Crystal; Space group; Case; Functional; m_e* [m0]
Te2Se; R3m; sheet, 1 layer; vdW-DF-C09; 0.11
Ag2CdP2S6; C2/c; sheet, 2 layers; rVV10; 0.19
GeI₂; R-3m, #166; sheet, 3-layer slab; HISS; 0.22
AgBiF₄; P4/mmm, #123; -; DFT (r2SCAN); 0.50
ScIn2Ga2N5; Cm; -; DFT (PBEsol); 0.19
Na₄AgCl₅; R-3m, #166; -; DFT (PBEsol); 0.45
Ba4As2S; Fd-3m; -; DFT (PBEsol); 0.38
Mg₂GeSiN₄; Pmn2₁, #31; -; DFT (r2SCAN); 0.30
In7GaSe8; Cm; sheet, 2 layers; rVV10; 0.14
Tl₂HfSe₃; P2₁/m, #11; sheet, 1 monolayer; r2SCAN+rVV10; 0.54
ordered Na₀.₅Li₀.₅O; P6₃/mmc, #194; -; WC; 0.54
ordered Ga₂Se₁.₅Te₁.₅; Cm, #8; -; DFT (PBEsol); 0.14